DFT results

## In2AlAs2Sb (P1), point defect V_As⁰ (site 3 of 4), 24-atom cell, from the pure elements
vdW-DF3-opt2 results
remark: doubtful: it includes the strain energy of another functional's geometry
defect formation energy: 1.70 eV

## In5Ga2As7 (R3m), point defect V_In⁰ (site 2 of 5), 42-atom cell, from the pure elements
PET-OMat-S+D3(BJ) (machine-learned potential) results
defect formation energy: 2.78 eV

## ordered YTlS0.5Se1.5 (P3m1), point defect V_Y⁰ (next to 6 Se), 32-atom cell, from the pure elements
HSE06 results
remark: doubtful: it includes the strain energy of another functional's geometry
defect formation energy: 8.14 eV

## RuBr3 (P6_3/mcm), point defect Cu_i⁰, 24-atom cell, Ru-rich
BEEF-vdW results
remark: doubtful: it includes the strain energy of another functional's geometry
defect formation energy: 0.33 eV

## PdGeTe (P2_13), point defect Ge_Te⁰, 24-atom cell, from the pure elements
rev-vdW-DF2 results
remark: doubtful: it includes the strain energy of another functional's geometry
defect formation energy: 0.55 eV

## ordered In0.1Al0.9Sb (P1), point defect V_Sb⁰ (site 3 of 10), 40-atom cell, from the pure elements
HSE06 results
remark: doubtful: it includes the strain energy of another functional's geometry
defect formation energy: 3.78 eV

## MgSnIn4Se8 (R3m), point defect Mg_In⁰ (4-fold site), 28-atom cell, from the pure elements
r2SCAN results
defect formation energy: -1.71 eV

## SrMg8Ir4 (I4/mmm), point defect B_i⁰, 52-atom cell, from the pure elements
PBEsol results
remark: doubtful: the cells may differ in a second way, such as a distortion that only some of them made, so their differences needn't come from the stated change
defect formation energy: 0.28 eV

## Sn3PtS4Se4 (Pm), neutral Sn vacancy (next to 2 S and 4 Se), 24-atom cell, from the pure elements
rVV10 results
defect formation energy: 3.22 eV

## ordered W0.5Mo0.5Si2C3 (P3m1), point defect V_C⁰ (site 2 of 6), 48-atom cell, from the pure elements
TM results
remark: doubtful: it includes the strain energy of another functional's geometry
defect formation energy: 1.97 eV

## Sr2CdTeO6 (C2/m), point defect V_O⁰ (3-fold site), 30-atom cell, from the pure elements
PBEsol results
defect formation energy: 3.06 eV

## NiIn2Te4 (I-4), point defect V_In⁰ (site 2 of 2), 35-atom cell, from the pure elements
LAK results
remark: doubtful: it includes the strain energy of another functional's geometry
defect formation energy: 1.48 eV

## Sc6Al2N (Fm-3m), point defect H_i⁰, 36-atom cell, from the pure elements
r2SCAN results
defect formation energy: -0.74 eV

## Sr2PtZn7 (P-4m2), point defect V_Zn⁰ (site 5 of 5), 30-atom cell, from the pure elements
r2SCAN+SOC results
remark: doubtful: it includes the strain energy of another functional's geometry
defect formation energy: 0.49 eV

## NiAgS4 (P2/c), point defect V_S⁰ (site 2 of 2), 24-atom cell, from the pure elements
PET-OMat-S (machine-learned potential) results
defect formation energy: 0.59 eV

## Ge2BiGaTe5 (R3m), point defect V_Ge⁰ (site 2 of 2), 36-atom cell, from the pure elements
HSE06 results
remark: doubtful: it includes the strain energy of another functional's geometry
defect formation energy: 0.54 eV

## ordered Cs0.5Li0.5I (P4/nmm), point defect I_i⁰, 64-atom cell, from the pure elements
AM05 results
remark: doubtful: it includes the strain energy of another functional's geometry
defect formation energy: 0.82 eV

## BaLaAl2Ge2 (P-3m1), point defect V_Al⁰, 54-atom cell, from the pure elements
PET-MAD-S 1.6 (machine-learned potential) results
defect formation energy: 0.70 eV

## MgLaScIn (F-43m), point defect Sc_La⁰, 32-atom cell, from the pure elements
PBEsol results
defect formation energy: 0.24 eV

## ZnC (P-3m1), point defect V_Zn⁰, 36-atom cell, C-rich
rVV10 results
remark: doubtful
defect formation energy: 0.37 eV

## Ga6NP3As2 (P1), point defect N_P⁰ (site 2 of 3), 24-atom cell, from the pure elements
r2SCAN+D3(BJ) results
defect formation energy: 1.39 eV

## V2MoAu (P4/mmm), neutral vanadium-on-Au antisite defect, 32-atom cell, from the pure elements
PET-OMAD-S (machine-learned potential) results
defect formation energy: 0.09 eV

## Ti3Ta2NbRu6 (I4mm), point defect Ta_Ti⁰ (site 2 of 3), 24-atom cell, from the pure elements
optPBE-vdW results
remark: doubtful: it includes the strain energy of another functional's geometry
defect formation energy: 1.18 eV

## Y4AlCl5 (P-1), point defect Al_i⁰, 30-atom cell, from the pure elements
PET-MAD-S 1.6 (machine-learned potential) results
defect formation energy: 2.31 eV